First-principles data

## wurtzite-kesterite Ag₂ZnSnS₄
DFT-r2SCAN results
lowest optical-branch frequency at the BZ center (negative for an imaginary mode): 33.61 cm⁻¹

## YB₂C₂ (P4/mbm, #127)
DFT-r2SCAN results
bulk resistivity at room temperature: 17 μΩ·cm

## Ba3Sc4O9 (R-3), +1.5% biaxial strain in the (11-20) plane
DFT-r2SCAN results
static relative permittivity: 31

## BiAlF₆ (R3̄, #148), lattice parameters set to BiGaF₆ values
DFT-PBEsol results
remark: without LO-TO splitting
highest optical phonon frequency at Γ: 591 cm⁻¹

## LiOsF₆ (P312, #149)
GAM results
bulk modulus K: 28 GPa

## brownmillerite Sr2In2O5 (Ima2)
DFT-r2SCAN results
lowest optical-branch frequency at the BZ center (negative for an imaginary mode): 76.05 cm⁻¹
mean clamped-ion dielectric constant: 3.860
long-wavelength refractive index n_∞ averaged over polarisation directions: 1.965

## Ba3Sb2S4Te2 (R-3m)
rVV10 results
bulk modulus K: 40 GPa

## α-B (R-3m), +1.5% uniaxial strain along [11-20]
WC results
theoretical VBM–CBM gap: 1.5 eV
measured: unstrained B (phase not stated): band gap 1.6 eV

## AgCuIn₂Te₄ (I4̄, #82), 3 GPa
DFT-HSE06 results
theoretical VBM–CBM gap: 1.2 eV

## Ba₂LuAsO₆ (Fm3̄m, #225)
SevenNet-l3i5+D3(BJ) (machine-learned potential) results
atomic volume: 13 Å³/atom

## Cs₃TaS₂Po₂ (Fmm2, #42)
DFT-HSE06 results
theoretical lowest direct band-gap energy E_dir: 2.427 eV

## GeSi₂ (I4₁/amd, #141), +2.4% (001) biaxial strain, out-of-plane dimension fixed
DFT-HSE06 results
theoretical VBM–CBM gap: 0.9 eV

## Na₂Au₂Se₃S (Amm2, #38)
DFT-r2SCAN results
remark: without LO-TO splitting
highest optical phonon frequency at Γ: 311 cm⁻¹

## AuAlS₂ (P2/c, #13), uniaxial strain ε = +1.5% along [001]
r2SCAN+rVV10 results
atomic volume: 19 Å³/atom

## CaNiC (P4₂/mmc, #131)
BLYP results
theoretical VBM–CBM gap: 0.0 eV

## ordered Si₀.₂₅Ge₀.₇₅O₂ (P4̄, #81)
DFT-HSE06 results
remark: doubtful: it includes the strain energy of another functional's geometry
excess enthalpy over a mechanical mixture of I4̄2d SiO₂ and I4̄2d GeO₂: 7.788 meV atom⁻¹